* monoclinic SrNb2V2O11 (No. 8): DFT-r2SCAN density 3.86 g/cm³
* monoclinic AgCrTiS4 (No. 8): DFT-r2SCAN electron mass (along b) 0.36 m_e, electron mass (at 22° from [101]) 0.88 m_e, electron mass (at 22° from c) 17 m_e
* monoclinic ordered AuGaSe0.5S1.5 (No. 5): DFT-HSE06 calculated least direct gap 2.53 eV, calculated band gap with spin-orbit coupling 2.17 eV, calculated least direct gap with spin-orbit coupling 2.48 eV
* orthorhombic Sb3Te (No. 63): r²SCAN+rVV10 mean Bader basin volume (Sb) 30.2 Å³, mean Bader basin volume (Te) 31.9 Å³
* tetragonal Cu3In (No. 139): DFT-r2SCAN volume 13.8 Å³ per atom
* triclinic C18H26K2N2O4S4 (No. 2): r²SCAN+rVV10 shifted to the HSE06 gap refractive index at long wavelengths 1.79, electronic permittivity 3.20, refractive index at 589 nm 1.84, birefringence at long wavelengths 0.152, birefringence at 589 nm 0.175, Abbe number 22
* tetragonal YAuIn2 (No. 123): DFT-r2SCAN mean Bader basin volume (Y) 15.9 Å³, mean Bader basin volume (Au) 27.6 Å³, mean Bader basin volume (In) 23.7 Å³
* orthorhombic MnRhAs2 (No. 26): DFT-r2SCAN formation energy -0.44 eV per atom